DFT results

N_O-F complex near the a-Al2O3/a-InGaZnO4 interface, in the amorphous InGaZnO4, 2.5 Å away from interface 1 by HSE (remark: one site in one model; shallow levels aren't counted; includes a wider rearrangement of the stack) -> stable charge with the Fermi level at the VBM of amorphous InGaZnO4 2 e, stable charge with the Fermi level at the CBM of amorphous InGaZnO4 -2 e
Ga vacancy with added 2 H near the interface of amorphous SiO2 on amorphous InGaZnO4 (model 2), in the amorphous InGaZnO4, 2.4 Å away from interface 1 by HSE (remark: one site in one model; shallow levels aren't counted; the defect moves or rebonds away from this site; includes a wider rearrangement of the stack) -> stable charge with the Fermi level at the VBM of amorphous InGaZnO4 3 e, stable charge with the Fermi level at the CBM of amorphous InGaZnO4 -1 e